First-principles data

Formula & Symmetry & System & Method & Result \\
\hline
AgAl5CuPt & P4mm & uniaxial strain ε = +1.5% along [001] & PBEsol & mean density of states in a window of roughly ±0.2 eV centred on E_F 0.296 states/eV per atom; E(ε) − E(0) 1.499 meV per atom; applied uniaxial stress (σ > 0 for tension) 2.025 GPa \\
TiPt2S2Se4 & P3m1 & at 0.5 GPa & SOGGA & mean density of states in a window of roughly ±0.2 eV centred on E_F 0.262 states/eV per atom \\